{"compound": "non-crystalline SiO2 with 4.1 surface OH groups per square nanometer", "system": "reaction [C4H12NSi]* + Ru(chd)(CO)3 → [C4H12NSi]Ru(chd)(CO)2* + CO (Ru(chd)(CO)3 = tricarbonyl(1,3-cyclohexadiene)ruthenium) at a full inhibitor layer of bis(dimethylamino)dimethylsilane (bound by SiMe2(NMe2)2 + H* → SiC4H12N* + C2H7N; 2.1 per nm²), 1.45 nm² cell", "method": "r2SCAN+rVV10", "remark": "an unconfirmed saddle; one patch of a glass that a learned potential made; the slab has a lower form", "reacting Ru–N bond distance at the saddle point [Å]": 2.91, "reacting Ru–C bond distance at the saddle point [Å]": 2.90}
{"compound": "amorphous Si3N4 with 4.3 NH2 and 4.3 NH per nm²", "system": "reaction Ru(tmm)(CO)3 → Ru(tmm)(CO)2* + CO (Ru(tmm)(CO)3 = tricarbonyl(trimethylenemethane)ruthenium) at a full inhibitor layer of HCOOH (bound by HCOOH + NH2* → CHO2* + NH3; 4.3 per nm²), 1.16 nm² cell", "method": "r2SCAN+rVV10", "remark": "an unconfirmed saddle; one patch of a glass that a learned potential made; the slab has a lower form", "reacting Ru–N bond distance at the saddle point [Å]": 2.83, "reacting Ru–C bond distance at the saddle point [Å]": 2.73}